DFT results

RPA@PBEsol//r2SCAN+rVV10 predicts that SiCl4 adsorbed on α-cristobalite SiO2(101) with 4.9 Cl per nm² (coverage 0.61 per nm², intact) (remark: not checked against measurements) has an E$_{ads}$ (negative for stable adsorption) of -0.25 eV.
RPBE//rev-vdW-DF2 predicts that Ru(dmbd)(CO)3 adsorbed on Ru(10-11) (dmbd: 2,3-dimethylbutadiene) (remark: the same calculation in rev-vdW-DF2 missed its lab check; some starts fell apart, so it may be short-lived) has an adsorption energy (negative values indicate binding) of -1.48 eV and an E$_f$ (vs. Ru(s), CH$_4$(g), H$_2$O(g), H$_2$(g)) of 10.71 eV.
ωB97M-V//r2SCAN+rVV10 gives SiH2Cl2 adsorbed on Si(111), with one Cl on each top Si atom (coverage 0.87 per nm², intact) (remark: not checked against measurements) an E$_{ads}$ (negative for stable adsorption) of -0.28 eV.
rev-vdW-DF2//r2SCAN+rVV10 predicts that HBr on fluorinated monoclinic HfO$_2$($\bar{1}$11) with 18.3 F/nm² (non-dissociative adsorption, θ = 0.76 nm⁻²) (remark: not checked against measurements; the surface is metastable, as it has a lower form) has an E$_{ads}$ (negative for stable adsorption) of -0.25 eV.